Calculated properties

According to HSE06, interstitial N in HfZrO4 (space group Pc) (polar orthorhombic phase, Hf and Zr in alternate (001) planes, charge -2, spin 1/2, about C1 symmetry, nucleus: Hf with 8 O at 2.06 to 2.34 Å, 4.07 Å from the atom with the most spin) (remark: this charge is never the stable one; the isotropic part lacks core polarization) has a Hf-177 isotropic HFCC of 30.0 MHz and a dipolar ¹⁷⁷Hf hyperfine coupling constant T (A∥ = a_iso + 2T) of 3.87 MHz.